crystal & symmetry & system & method & remark & result \\
\hline
BAs & F-43m, cubic & Fe on B's site at the B core of the 30° Shockley partial, Burgers vector 1/6⟨112⟩, line along ⟨110⟩, glide plane (111), core structure: glide set, with its core atoms paired along the line, one defect per 13.5 Å of line & dielectric-dependent r2SCAN hybrid on r2SCAN geometries & the same calculation in r2SCAN missed its lab check in Si & dislocation binding energy with the Fermi level at the middle of the band gap, positive if attractive, defect charge -1 in the bulk and 0 at the dislocation core 1.02 eV \\
Si & Fd-3m, cubic & interstitial S at the 90° Shockley partial, Burgers vector 1/6⟨112⟩, line along ⟨110⟩, glide plane (111), core structure: glide set, with the single-period reconstruction, one defect per 15.4 Å of line & DFT-r2SCAN & this method missed its lab check & binding energy to the dislocation in charge state 0 (positive = attractive) 1.67 eV \\